First-principles data

According to r²SCAN, WCrB (Pnma) has an optical absorption per unit volume of a small spherical particle in water between 400 and 700 nm of 12 μm²/μm³ and an optical absorption per unit volume of a small spherical particle in water between 700 and 1350 nm of 4.7 μm²/μm³.
At the r²SCAN level, ScTiCu4Zn2 (P4/mmm) shows an optical absorption per unit volume of a small spherical particle in water between 400 and 700 nm of 19 μm²/μm³ and an optical absorption per unit volume of a small spherical particle in water between 700 and 1350 nm of 6.5 μm²/μm³.
At the r²SCAN level, ZrMn2 (R-3m) shows an optical absorption per unit volume of a small spherical particle in water between 400 and 700 nm of 14 μm²/μm³ and an optical absorption per unit volume of a small spherical particle in water between 700 and 1350 nm of 4.8 μm²/μm³.
According to r²SCAN, ZrTi2Ru (P4/mmm) has an optical absorption per unit volume of a small spherical particle in water between 400 and 700 nm of 11 μm²/μm³ and an optical absorption per unit volume of a small spherical particle in water between 700 and 1350 nm of 4.0 μm²/μm³.
At the r²SCAN level, YHfTiIr2 (I-4m2) shows an optical absorption per unit volume of a small spherical particle in water between 400 and 700 nm of 14 μm²/μm³ and an optical absorption per unit volume of a small spherical particle in water between 700 and 1350 nm of 6.2 μm²/μm³.
At the r²SCAN+rVV10 level, Rb3AuPo (P63/m) shows an optical absorption per unit volume of a small spherical particle in water between 400 and 700 nm of 6.9 μm²/μm³ and an optical absorption per unit volume of a small spherical particle in water between 700 and 1350 nm of 17 μm²/μm³.
At the r²SCAN level, Sr2Rh3PtAs4 (P-4m2) shows an optical absorption per unit volume of a small spherical particle in water between 400 and 700 nm of 28 μm²/μm³ and an optical absorption per unit volume of a small spherical particle in water between 700 and 1350 nm of 7.0 μm²/μm³.
According to r²SCAN, ZnGa5Al2 (P-1) has an optical absorption per unit volume of a small spherical particle in water between 400 and 700 nm of 2.0 μm²/μm³ and an optical absorption per unit volume of a small spherical particle in water between 700 and 1350 nm of 0.54 μm²/μm³.
According to r²SCAN, ScCo4Ge6 (I-42m) has an optical absorption per unit volume of a small spherical particle in water between 400 and 700 nm of 9.2 μm²/μm³ and an optical absorption per unit volume of a small spherical particle in water between 700 and 1350 nm of 4.0 μm²/μm³.
At the r²SCAN level, Pd5Au2Ga (I4/mmm) shows an optical absorption per unit volume of a small spherical particle in water between 400 and 700 nm of 18 μm²/μm³ and an optical absorption per unit volume of a small spherical particle in water between 700 and 1350 nm of 3.5 μm²/μm³.
At the r²SCAN level, La8NiCu2 (C2/m) shows an optical absorption per unit volume of a small spherical particle in water between 400 and 700 nm of 17 μm²/μm³ and an optical absorption per unit volume of a small spherical particle in water between 700 and 1350 nm of 3.8 μm²/μm³.
According to r²SCAN, MgPt6B3 (Cm) has an optical absorption per unit volume of a small spherical particle in water between 400 and 700 nm of 15 μm²/μm³ and an optical absorption per unit volume of a small spherical particle in water between 700 and 1350 nm of 3.9 μm²/μm³.
At the r²SCAN level, BaRh2SnP (I4mm) shows an optical absorption per unit volume of a small spherical particle in water between 400 and 700 nm of 17 μm²/μm³ and an optical absorption per unit volume of a small spherical particle in water between 700 and 1350 nm of 6.7 μm²/μm³.
According to r²SCAN, Nb14InSn (Cmmm) has an optical absorption per unit volume of a small spherical particle in water between 400 and 700 nm of 13 μm²/μm³ and an optical absorption per unit volume of a small spherical particle in water between 700 and 1350 nm of 3.6 μm²/μm³.
According to r²SCAN, MgZrPt2Bi2 (I-42d) has an optical absorption per unit volume of a small spherical particle in water between 400 and 700 nm of 9.2 μm²/μm³ and an optical absorption per unit volume of a small spherical particle in water between 700 and 1350 nm of 3.0 μm²/μm³.
According to r²SCAN, Sc2AgGa (Fm-3m) has an optical absorption per unit volume of a small spherical particle in water between 400 and 700 nm of 18 μm²/μm³ and an optical absorption per unit volume of a small spherical particle in water between 700 and 1350 nm of 7.2 μm²/μm³.
At the r²SCAN level, Ti2Pt4Zn3 (C2/m) shows an optical absorption per unit volume of a small spherical particle in water between 400 and 700 nm of 11 μm²/μm³ and an optical absorption per unit volume of a small spherical particle in water between 700 and 1350 nm of 4.1 μm²/μm³.
At the r²SCAN level, Sr2Ag4Ga3Sn (P-4m2) shows an optical absorption per unit volume of a small spherical particle in water between 400 and 700 nm of 30 μm²/μm³ and an optical absorption per unit volume of a small spherical particle in water between 700 and 1350 nm of 4.0 μm²/μm³.
According to r²SCAN, LaAgIn2 (I4/mmm) has an optical absorption per unit volume of a small spherical particle in water between 400 and 700 nm of 21 μm²/μm³ and an optical absorption per unit volume of a small spherical particle in water between 700 and 1350 nm of 3.7 μm²/μm³.
At the r²SCAN level, Ti3In2Al (P4/mmm) shows an optical absorption per unit volume of a small spherical particle in water between 400 and 700 nm of 16 μm²/μm³ and an optical absorption per unit volume of a small spherical particle in water between 700 and 1350 nm of 6.1 μm²/μm³.
At the r²SCAN level, Sc5Ni4Ge4Si2 (Immm) shows an optical absorption per unit volume of a small spherical particle in water between 400 and 700 nm of 13 μm²/μm³ and an optical absorption per unit volume of a small spherical particle in water between 700 and 1350 nm of 4.8 μm²/μm³.
At the r²SCAN+rVV10 level, SrLa2P (R-3m) shows an optical absorption per unit volume of a small spherical particle in water between 400 and 700 nm of 25 μm²/μm³ and an optical absorption per unit volume of a small spherical particle in water between 700 and 1350 nm of 10 μm²/μm³.
According to r²SCAN, Ca5Ag5Zn2 (C2/m) has an optical absorption per unit volume of a small spherical particle in water between 400 and 700 nm of 34 μm²/μm³ and an optical absorption per unit volume of a small spherical particle in water between 700 and 1350 nm of 4.3 μm²/μm³.
According to r²SCAN, Ti2MnRh2CuAl2 (P-4m2) has an optical absorption per unit volume of a small spherical particle in water between 400 and 700 nm of 10 μm²/μm³ and an optical absorption per unit volume of a small spherical particle in water between 700 and 1350 nm of 3.8 μm²/μm³.